At the HSE06//r2SCAN+rVV10 level, an individual Mo atom on an uncovered GaAs(110) substrate (remark: the same calculation in r2SCAN+rVV10 missed its lab check on barriers; the adatom is metastable, as it's lower once it enters or rearranges the surface; it may sink or react before it hops; it lies within the top layers, so is no ordinary adatom; the saddle lies beneath the surface; assumes that the spin changes freely along the path; functionals disagree on its spin) shows a hopping diffusion barrier in the second easiest direction of 1.366 eV.
According to HSE06//r2SCAN+rVV10, an individual Na atom on an uncovered InP(110) substrate (remark: the same calculation in r2SCAN+rVV10 missed its lab check on barriers) has a hopping diffusion barrier in the second easiest direction of 0.601 eV.